First-principles data

compound, symmetry, system, method, remark, result
2H-silver, -, "under uniaxial strain of +1% in the [0001] direction, other dimensions fixed", PBEsol, -, density of states within about 0.2 eV of the Fermi level 0.297 states/eV per atom
NbSSe, P-3m1, -, PBE+D3(BJ), -, volume 20 Å³ per atom
LaPb2NbO6, Amm2, -, HSE06@PBE, -, calculated smallest direct gap 4.201 eV
Ti5Al2C3, R-3m, -0.5% biaxial strain in the (10-10) plane, PBEsol, -, "density of states within about 0.2 eV of the Fermi level 0.331 states/eV per atom; energy relative to the unstrained cell 0.734 meV/atom; mean in-plane stress, positive in tension -1.837 GPa"
ordered In0.4Ga0.4Al0.2As, C2, -, PBEsol+D3(BJ), doubtful: it includes the strain energy of another functional's geometry, energy relative to the Imm2 order with 40% unlike pairs -1.311 meV/atom
ordered ZrGe0.5Si0.5S, P-4m2, -, PBEsol, -, bulk modulus 137 GPa
SiIn, I-4m2, at a pressure of 2 GPa, PBEsol, -, volume 20 Å³ per atom
ordered Zr0.25Ti0.75O2, Pmmm, -, PBEsol, -, volume 11 Å³ per atom
TaWSe4, C2/m, uniaxially strained by +2% along [001], PBE+D3(BJ), -, volume 21 Å³ per atom
cesium strontium chloride (CsSrCl3), Cm, uniaxially strained by +1.5% along [100], LDA, -, calculated band gap 4.7 eV
CsGaS2-mC16, C2/c, -, GLLB-SC, -, calculated band gap 5.5 eV
Pb2ZrTiO6, R3m, -, PBE, -, hole mass (harmonic mean over directions) 0.696 m_e
VPBr, P-6m2, -, PBE+D3(BJ), -, volume 17 Å³ per atom
ScYN2, C2/m, -, PET-OMAD-S (machine-learned potential), -, lowest optical phonon at the zone centre (negative if imaginary) 151.6 cm⁻¹
CsCl-type AgZn, -, -, r2SCAN, -, density of states within about 0.2 eV of the Fermi level 0.234 states/eV per atom; mean Fermi velocity 14.67 10⁵ m/s
LiBiV4O12, P-1, -, PBE0, -, calculated band gap 3.4 eV